First-principles data

* RaTiO3 (space group Pm-3m), same cell size and shape as RaHfO3: r2SCAN+D3(BJ)-ATM (remark: without LO-TO splitting) highest Γ-point phonon frequency 414 cm⁻¹